First-principles data

Compound & System & Theory & Remark & Binding energy of the Ru 3d5/2 photoemission line (zero at the Fermi level, calibrated using one measured line) [eV] & Ru 3d5/2 chemical shift referenced to the substrate's own Ru 3d5/2 line [eV] \\
\hline
bare Ru(0001) & Ru atom (bonded to 8 C, and to 3 Ru of the surface) of intact adsorbed (benzene)(1,3-cyclohexadiene)ruthenium, coverage 0.99 per nm² & RPBE ΔSCF on r²SCAN+rVV10 geometries & its lab check passed, but had no case like this; partly dissociated, with a bond stretched by over 18%; at best metastable, as a reacted form is lower; less sure for a transition metal in a compound & 280.03 & 0.03 \\